Computed values

Compound; Symmetry; Case; Theory; Result
V4C3; Cmmm; -; HSE12s; electronic density of states near the Fermi level (within about 0.2 eV) 0.440 states/eV per atom
NiAs-type AlAs; P63/mmc; -1% uniaxial strain along [0001]; SCAN; "electronic density of states near the Fermi level (within about 0.2 eV) 0.137 states/eV per atom; total energy per atom referenced to zero strain 0.559 meV/atom; stress along the uniaxial loading direction (positive for tension) -1.589 GPa"
Ti5Ru4Al; P4/mmm; -; SCAN+rVV10; electronic density of states near the Fermi level (within about 0.2 eV) 0.486 states/eV per atom
Hf2ZrInC; P4/mmm; on the lattice of Hf2TiInC; HSE06 hybrid DFT; electronic density of states near the Fermi level (within about 0.2 eV) 0.395 states/eV per atom
Ni3CuSi2; P6/mmm; -; rSCAN; electronic density of states near the Fermi level (within about 0.2 eV) 0.458 states/eV per atom
TaIrCoNi; I-4m2; -; DFT (PBEsol); "electronic density of states near the Fermi level (within about 0.2 eV) 1.137 states/eV per atom; Fermi velocity averaged over the Fermi surface 2.622 10⁵ m/s; spin polarization near EF -36.02 %; Hill shear modulus 109.1 GPa; E_VRH 289.0 GPa; single-crystal elastic constant C11 364.0 GPa"
La2AgCu; Amm2; -; r2SCAN+D3(BJ)-ATM+SOC; "electronic density of states near the Fermi level (within about 0.2 eV) 0.840 states/eV per atom; Fermi velocity averaged over the Fermi surface 2.879 10⁵ m/s"
TiNbVW; F-43m; ε_biax = -1.5% in the (001) plane; PBEsol+SOC; "electronic density of states near the Fermi level (within about 0.2 eV) 1.643 states/eV per atom; Fermi velocity averaged over the Fermi surface 3.782 10⁵ m/s"
Ta4Au; Fmmm; -2% biaxial strain in the (010) plane; HSE06 hybrid DFT; "electronic density of states near the Fermi level (within about 0.2 eV) 0.699 states/eV per atom; total energy per atom referenced to zero strain 14.99 meV/atom; average in-plane stress (σxx + σyy)/2 (tensile > 0) -6.943 GPa"
CaAg2GeSi; I4mm; -; HSE06 hybrid DFT; electronic density of states near the Fermi level (within about 0.2 eV) 0.256 states/eV per atom
PdAlSb; F-43m; using the NiAlSb cell parameters; HSE06 hybrid DFT; "electronic density of states near the Fermi level (within about 0.2 eV) 0.181 states/eV per atom; Fermi velocity averaged over the Fermi surface 8.624 10⁵ m/s"
NiCu2Al; I4/mmm; -; WC; "electronic density of states near the Fermi level (within about 0.2 eV) 0.419 states/eV per atom; Fermi velocity averaged over the Fermi surface 7.121 10⁵ m/s"
Hf6N2O; P-31m; pressure: 7.5 GPa; TM; electronic density of states near the Fermi level (within about 0.2 eV) 0.657 states/eV per atom
LiCu2Si; Fm-3m; -; DFT (PBEsol); "electronic density of states near the Fermi level (within about 0.2 eV) 0.222 states/eV per atom; Fermi velocity averaged over the Fermi surface 10.72 10⁵ m/s; Hill shear modulus 61.87 GPa; E_VRH 158.0 GPa; single-crystal elastic constant C11 154.3 GPa; single-crystal elastic constant C12 99.93 GPa"
FeRh3Al2; P4/mmm; uniaxial [100] strain of +1.5%; PBEsol+SOC; "electronic density of states near the Fermi level (within about 0.2 eV) 0.552 states/eV per atom; maximum site-projected spin moment 3.138 Bohr magnetons; maximum absolute local orbital moment 0.066 Bohr magnetons"
LaRh2PtB; P4/mmm; using the YRh2PtB cell parameters; PBEsol+SOC; electronic density of states near the Fermi level (within about 0.2 eV) 0.162 states/eV per atom
Zr3AgZn2; P4/mmm; +1.6% biaxial strain in the (001) plane; DFT (PBEsol); "electronic density of states near the Fermi level (within about 0.2 eV) 0.705 states/eV per atom; total energy per atom referenced to zero strain 2.042 meV/atom; average in-plane stress (σxx + σyy)/2 (tensile > 0) 1.046 GPa"
CaLaNi; Cmcm; -; optB86b-vdW; electronic density of states near the Fermi level (within about 0.2 eV) 0.906 states/eV per atom
Ge4C; C2/m; -; DFT (PBEsol); "electronic density of states near the Fermi level (within about 0.2 eV) 0.074 states/eV per atom; Hill shear modulus 65.16 GPa; E_VRH 158.2 GPa; Poisson's ratio (Voigt–Reuss–Hill average) 0.214; empirically predicted hardness HV 9.840 GPa; longitudinal acoustic velocity (polycrystalline average) 5.655 km s⁻¹"
Sc3MgO; Pm-3m; -; r2SCAN+rVV10; "electronic density of states near the Fermi level (within about 0.2 eV) 0.514 states/eV per atom; direction-averaged ωp 2.862 eV; ρ0λ averaged over transport directions 20.19 10⁻¹⁶ Ω m²"
Hf2Nb2In; I4/mmm; -; HISS; electronic density of states near the Fermi level (within about 0.2 eV) 0.677 states/eV per atom
PdCoO2 delafossite; -; -; PBEsol+SOC; electronic density of states near the Fermi level (within about 0.2 eV) 0.214 states/eV per atom
Ba2AuSb; Amm2; -; DFT (PBEsol); "electronic density of states near the Fermi level (within about 0.2 eV) 0.368 states/eV per atom; Fermi velocity averaged over the Fermi surface 1.972 10⁵ m/s; total-energy difference E − E_Fm-3m 51.27 meV/atom"
Pb4GeSn3; Cmm2; -; MGGAC; electronic density of states near the Fermi level (within about 0.2 eV) 0.109 states/eV per atom